At the r2SCAN level, AlCo3Cu3 (space group Cm, no. 8) shows a net moment of 0.8 μB per atom. According to PBEsol, the V_Al^0 defect (site 2 of 4) in Al4Pt2TaTi (space group Pmm2, no. 25) (32-atom cell, from the pure elements) has a defect formation energy of 2.3 eV. At the HSE06 level, the P_Ga^0 defect (site 1 of 3) in Al2Ga3P4Sb (space group Imm2, no. 44) (50-atom cell) shows a calculated widest gap near the Fermi level of 0.617 eV and a calculated gap between filled and empty levels of 0.617 eV. According to r2SCAN, Hg2MgTe5Zn2 (space group Imm2, no. 44) has a mean electron mass of 0.08 electron masses. According to vdW-DF-cx, the (110) surface of VCr (space group Imma) (9.4 Å film) (remark: doubtful: it includes the strain energy of another functional's geometry) has a surface energy of 3.6 J/m². At the HSE06 level, SnTi2V (110) (space group P4/mmm, no. 123) (9.3 Å film) shows a calculated band gap of 0.0 eV. According to LDA, Ge substituting for Si in HfPtSi (space group Pnma) (1 in 8) (remark: doubtful: it includes the strain energy of another functional's geometry) has a substitution energy of 0.6 eV. According to MS-B86bl, the v_Sc^0 defect in Mg2O6ScV (space group R3, no. 146) (40-atom cell) has a net spin moment of the cell of 2.999 μB and a largest spin moment on one atom of 0.584 μB. At the HSE06 level, an atomically thin sheet of MoSe4Sn (space group Cm, no. 8) (4 layers) shows a work function of 5.7 eV. At the r2SCAN level, Al2CaPt (11-20) (space group R3m, no. 160) (10.8 Å film) (remark: doubtful) shows a density of states within about 0.2 eV of the Fermi level of 0.400 states/eV per atom. At the PBEsol level, ordered Na0.5Li0.5O (space group P63/mmc, no. 194) shows a bulk modulus of 64 GPa. According to SCAN+rVV10, BrCl3Co4Se4 (space group P1, no. 1) (remark: doubtful) has a hole mass (harmonic mean over directions) of 2.000 m_e. According to LDA, Bi substituting for Al in aluminium nitride (AlN) (1 out of 36) (remark: doubtful: it includes the strain energy of another functional's geometry) has a substitution energy of 7.2 eV. At the PBEsol level, Mn2Pt3Ti (010) (space group Cmmm, no. 65) (11.8 Å film) (remark: not the ground state) shows a density of states within about 0.2 eV of the Fermi level of 0.724 states/eV per atom, a spin polarisation near the Fermi level of -33.98 % and a largest spin moment on one atom of 4.166 μB. According to r²SCAN+D3(BJ)-ATM, the Ga_Al defect in AlC2Zr3 MAX phase (1 in 6) has a density of states within about 0.4 eV of the Fermi level of 0.272 states/eV per atom. According to r²SCAN+rVV10, AlCl4F4Rb2Sc (space group I4/mmm, no. 139) (remark: doubtful: it includes the strain energy of another functional's geometry) has an energy of mixing from RbScF2Cl2 and RbAlF2Cl2 in the P4/mmm structure of -14.47 meV/atom. According to optB88-vdW, the Bi_Ta defect in pyrochlore Ca2O7Ta2 (1 in 8) (remark: doubtful: it includes the strain energy of another functional's geometry) has a substitution energy of 8.0 eV. According to r2SCAN, the V_Pd^0 defect in CuPd6Pt (space group Fm-3m, no. 225) (32-atom cell) has a density of states within about 0.4 eV of the Fermi level of 1.300 states/eV per atom. At the vdW-DF-cx level, TiSi (space group Cmmm) shows a density of states within about 0.4 eV of the Fermi level of 0.614 states/eV per atom. According to GW (G₀W₀@PBE), CsRb3Ge2Cl6Br2 (space group Amm2) has a calculated band gap of 2.7 eV. According to GW (G₀W₀@r²SCAN), the P_N defect in Ba3N2OZn (space group P4/mmm, no. 123) (1 in 8) has a calculated widest gap near the Fermi level of 1.086 eV and a calculated gap between filled and empty levels of 1.086 eV. At the HISS level, the (010) surface of MgCoGa2 (space group P21/c) (10.7 Å film) shows a calculated band gap of 0.0 eV. According to PET-OMat-S (machine-learned potential), AlCaPt2Si (space group P4/nmm, no. 129) has a shear modulus (Hill average) of 21.08 GPa, a Young's modulus (Hill average) of 59.53 GPa, an elastic constant C11 of 143.2 GPa, an elastic constant C12 of 73.48 GPa, an elastic constant C13 of 112.4 GPa and an elastic constant C33 of 174.9 GPa. According to HSE06, Ni3Sr2 (110) (space group Cmce, no. 64) (4.5 Å film) (remark: doubtful: it includes the strain energy of another functional's geometry) has a surface energy of 0.6 J/m². According to HSE06, Au2Cu3Pt2 (space group P-1, no. 2) has a calculated band gap of 0.0 eV. According to PET-MAD-S 1.6 (machine-learned potential), HgPb5Se6 (space group C2/m, no. 12) has a highest zone-centre vibration of the computed cell of 141.6 cm⁻¹. At the optPBE-vdW level, Mg2MnS6Sc2 (110) (space group C2/m, no. 12) (15.7 Å film) shows an electron affinity of 4.4 eV. At the HSE06 level, AsGa6P4Sb (space group P1, no. 1) shows a volume of 22 Å³ per atom. At the PBEsol level, AuCsSe3U (110) (space group Cmcm, no. 63) (4.0 Å film) shows an electron affinity of 3.3 eV. According to r2SCAN, the Ge_O defect (site 3 of 4) in h-InO3Y (1 in 18) has a lattice constant a of 6.457 Å, a lattice constant c of 12.43 Å, a mean distance from the doped site to its 4 nearest neighbours of 2.547 Å and a change in volume per atom of 5.562 %. At the optB88-vdW level, Cr6CoRu (space group Pm-3) (remark: doubtful: it includes the strain energy of another functional's geometry) shows an energy of mixing from Cr3Ru and Cr3Co in the Pm-3n structure of 8.306 meV/atom. At the PET-OMat-S (machine-learned potential) level, AlFe5V4 (space group P4/mmm, no. 123) (remark: without LO-TO splitting) shows a top optical phonon of 376 cm⁻¹.